Computed values

compound & symmetry & theory & B0 [GPa] \\
\hline
HfGe2SiO8 & I-4m2, tetragonal & PET-OMat-S (machine-learned potential) & 176 \\
HfTaAsP & P63mc & PBEsol & 165 \\
CaSn2Bi & P4/mmm, tetragonal & PBEsol & 50 \\
BaPbTe2 & R-3m & PET-MAD-S 1.6 (machine-learned potential) & 35 \\
CsAsTe2 & R3m, rhombohedral & PBEsol & 31 \\
RhLiCu4 & F-43m, cubic & HISS & 114 \\
Mg3ZnSe2Te2 & R3m, rhombohedral & PBEsol & 44 \\
Cu2HgSnSe2Te2 & Fmm2, orthorhombic & PET-OMAD-S (machine-learned potential) & 54 \\
Y5GaN6 & P2/m & PBEsol & 167 \\
LaAuAl & Imm2, orthorhombic & PET-OMat-S (machine-learned potential) & 67 \\
Sc2Al3 & P4/m, tetragonal & PET-MAD-S 1.6 (machine-learned potential) & 78 \\
V2MoN3 & R32, rhombohedral & r²SCAN & 362 \\